DFT results

YScGa (Pnma) by r2SCAN => a-axis length 7.655 angstrom, unit-cell edge length b 4.528 angstrom, unit cell dimension c 8.218 angstrom, mass density 4.747 g/cm³, mean nearest-neighbor separation 2.861 angstrom, minimum distance between any two atoms 2.771 angstrom
PtNb2S6, atomically thin sheet by r2SCAN => a-axis length 3.289 angstrom, unit-cell edge length b 18.18 angstrom, z_max − z_min of the atomic positions 3.638 angstrom
Y3Rh9Sn3Si2 (P-62m), Sc substituting for Y, 1 in 6 by MS-B86bl (remark: doubtful: it includes the strain energy of another functional's geometry) => substitutional energy 0.12 eV
MoCuAl2 (P4/mmm) by PBEsol => bulk elastic modulus 162 GPa